| Formula | System | Theory | Remark | Result |
|---|---|---|---|---|
| clean wurtzite ZnO(10-10) surface | reaction SiH2(NEt2)2 → SiH2(NEt2)* + NEt2* (dissociative adsorption), 1.34 nm² cell | r2SCAN+rVV10 | crowded by its periodic images; the saddle may be that of another motion | d(Si–O) at the TS (bond formed) 1.64 angstrom; d(N–Zn) at the TS (bond formed) 1.95 angstrom; d(Si–N) at the TS (bond cleaved) 2.88 angstrom; lower-bound estimate of the transition structure's imaginary frequency 45 cm-1 |
| α-quartz SiO2(10-10) at 7.6 vicinal silanol groups/nm² | etch step (*O)2Si(OH)2 + H2O(g) → (*O)Si(OH)3 + *OH (H2O breaking the Si-O back bond; once the site has reacted with 1 H2O), 1.31 nm² cell | r2SCAN+rVV10 | - | Si-O distance at the transition state (a bond that the reaction forms) 1.70 Å; O-H distance at the transition state (a bond that the reaction forms) 1.60 Å; scissile O–H bond length in the transition structure 1.01 angstrom; scissile Si–O bond length in the transition structure 2.33 angstrom; TS imag. freq. (lower limit) 277 cm-1 |